Calculated properties

We ran r2SCAN on Sr2Ni3AgSb4 in P-4m2 and found that its field gradient Vzz (Sr) is 1.44 ×10²¹ V/m², its field gradient's asymmetry (Sr) is 0.50, its quadrupole coupling size (Sr) is 10.7 MHz, its highest NQR line (Sr) is 1.74 MHz, its field gradient Vzz (Ag) is -0.60 ×10²¹ V/m² and its field gradient's asymmetry (Ag) is 0.00.
We ran r2SCAN on Sr2MgO2Cl2 in I4/mmm and found that its distance to the next valence band is 0.48 eV.
When BaAgAuZn2 in Imm2 is calculated with r2SCAN, the width of hyperbolic range is 0.00 eV and the mean interband ε2 from 800 to 2500 nm is 40.
When LaMoO4 in I41/a is calculated with HSE06, the calculated least direct gap is 1.78 eV.
We ran r2SCAN+rVV10 on Cs4YI7 in C2/m and found that its mean Bader basin volume (Cs) is 40.9 Å³, its mean Bader basin volume (Y) is 15.8 Å³ and its mean Bader basin volume (I) is 55.1 Å³.
When MgMnO2 in P21/m is calculated with r2SCAN+U shifted to the HSE06 gap, the refractive index at long wavelengths is 1.89, the electronic permittivity is 3.58, the refractive index at 589 nm is 1.93, the birefringence at long wavelengths is 0.021, the birefringence at 589 nm is 0.024 and the Abbe number is 37.
We ran r2SCAN+rVV10 shifted to the HSE06 gap on PdN2O2 in R-3m and found that its refractive index at 589 nm (across c) is 2.61 and its refractive index at 589 nm (along c) is 2.09.
When Zr4Ir3 in R-3m is calculated with r2SCAN, the nearest neighbours (Zr–Ir) is 2.77 Å.